HSEsol gives Zn<sub>2</sub>TiSi (space group P4/mmm, No. 123) an elastic modulus C<sub>13</sub> of 73.73 GPa, an elastic modulus C<sub>33</sub> of 239.9 GPa, an elastic modulus C<sub>44</sub> of 92.95 GPa, a polycrystalline Poisson's ratio ν (Hill average) of 0.231, a v<sub>L</sub> (polycrystal) of 6.363 km s⁻¹ and an aggregate shear-wave velocity V<sub>S</sub> of 3.765 km s⁻¹.
DFT-PBEsol predicts that Sc4TeSe5 (space group C2) (remark: doubtful) has an average ε<sub>∞</sub> of 11.81 and a mean long-wavelength refractive index of 3.436.
TM predicts that ScGaN2 (space group P1) has a V/N of 13.0 Å³ per atom.
DFT (LDA) gives As<sub>4</sub>Se<sub>3</sub> (space group Pnma, No. 62) a V/N of 24.9 Å³ per atom.